Simulation summary

| formula | space group | system | method | Na–Ge interatomic distance (4 closest Ge neighbours) [Å] | Na–Ge bond-stretching force constant (4 nearest Ge neighbours) [eV/Å²] | Na–Si interatomic distance (6 closest Si neighbours) [Å] | Na–Si bond-stretching force constant (6 nearest Si neighbours) [eV/Å²] |
|---|---|---|---|---|---|---|---|
| zinc-blende GeSi | F-43m | interstitial Na, ordered model, charge +1 | r2SCAN | 2.55 | 4.2 | 2.83 | 1.8 |